Calculated properties

Crystal & Theory & Remark & Result \\
\hline
Sr-terminated SrHfO$_{3}$(010) with a Ta(110) overlayer & r2SCAN+rVV10 with HSE06 band edges & - & Schottky barrier Φ$_{n}$ 1.23 eV \\
AlGaAs$_{2}$(001) [P$\bar{4}$m2] [zincblende (100)]/ZnSb(100) [Pbca] interface & r2SCAN+rVV10 & - & ideal work of separation (W$_{sep}$) 0.73 J/m2; minimum interfacial distance 2.46 Å; interfacial dipole 0.03 eV \\
P-62m TaN(10-11) on F-43m SiGe(110) & r2SCAN+rVV10 & this method failed a lab check: work of separation & ideal work of separation (W$_{sep}$) 2.44 J/m2 \\
In$_{2}$S$_{3}$(001) [I4$_{1}$/amd]/AlAs(100) [F$\bar{4}$3m] interface & r2SCAN+rVV10 & - & ideal work of separation (W$_{sep}$) 1.75 J/m2; minimum interfacial distance 2.25 Å; interfacial dipole 0.79 eV \\
BaS$_{3}$(100) [P$\bar{4}$2$_{1}$m]/BiSe$_{2}$(10$\bar{1}$) [C2/m] interface & r2SCAN+rVV10 & - & ideal work of separation (W$_{sep}$) 0.79 J/m2; minimum interfacial distance 2.84 Å; interfacial dipole -0.65 eV \\
Sr0.5Ba0.5TiO3–LaScO3 heterointerface (substrate: Sr0.5Ba0.5TiO3(001)) & a dielectric-dependent hybrid + SOC & this method failed a lab check: barrier for electrons & CBM of LaScO3 relative to Sr0.5Ba0.5TiO3 2.706 eV \\
MoC(10$\bar{1}$0) with a Cu$_{3}$Au(111) overlayer & r2SCAN+rVV10 & - & separation work 3.20 J/m2; work of adhesion (capped at twice the metal surface energy) 3.20 J/m2; contact angle 15 degrees; equilibrium interfacial distance d$_{0}$ 1.70 Å \\
Ti$_{3}$Ir/Ge(111) & r²SCAN & - & areal energy density of the interface 0.13 J/m2 \\
InP–Mg$_{0.5625}$Cd$_{0.4375}$Se heterointerface (substrate: InP(110)) & HSE06 + SOC & - & VBM of InP relative to Mg0.5625Cd0.4375Se 0.817 eV; computed energy gap of InP 1.384 eV; computed energy gap of Mg0.5625Cd0.4375Se 2.458 eV \\
Pd$_{2}$B(101) [Pnnm]/Pd$_{5}$B$_{2}$(100) [C2/c] interface & r2SCAN+rVV10 & - & ideal work of separation (W$_{sep}$) 3.88 J/m2; minimum interfacial distance 2.24 Å \\
film of largely disordered LaPt on a-HfO$_{2}$, interfacial oxygen 7 nm⁻² & r2SCAN with HSE06 band edges & a learned potential made the glass; doubtful & Schottky barrier Φ$_{p}$ 4.232 eV \\
Ni$_{3}$Sn$_{4}$(001) [C2/m]/Li$_{3}$TaO$_{4}$(001) [C2/c] interface & r2SCAN+rVV10 & this method failed a lab check: work of separation & ideal work of separation (W$_{sep}$) 0.62 J/m2 \\
Li on diamond(001) & r2SCAN with HSE06 band edges & this method failed its lab check & Schottky barrier Φ$_{n}$ 4.55 eV; Schottky barrier Φ$_{p}$ 0.75 eV \\
MnPt(001) [P4/mmm]/Ba$_{2}$ZnO$_{3}$(001) [C2/c] interface & r2SCAN+rVV10 & - & minimum interfacial distance 2.12 Å; interfacial dipole 2.05 eV \\
FeGe/InGaAs$_{2}$(001) & r2SCAN with HSE06 band edges & this method failed a lab check: a barrier's change between two contacts on one III–V crystal; this method failed a lab check: a barrier's change between two nitrides or other such compounds on Si or Ge & Schottky barrier Φ$_{n}$ 0.14 eV; Schottky barrier Φ$_{p}$ 0.38 eV \\
amorphous Ti0.7Al0.3O1.85 on Si3Ge & dielectric-dependent PBE0 & a learned potential made the glass; this method failed its lab check & computed band gap of the dielectric 5.291 eV \\